formula & space group & system & theory & remark & defect formation energy [eV] \\
\hline
ordered In$_{0.8}$Ga$_{0.2}$P & Cm, No. 8 & In$_{\mathrm{P}}$[0] (site 1 of 5), 30-atom host supercell, chemical potentials taken from the elemental phases & PBE+D3(BJ) & doubtful: it includes the strain energy of another functional's geometry & 2.88 \\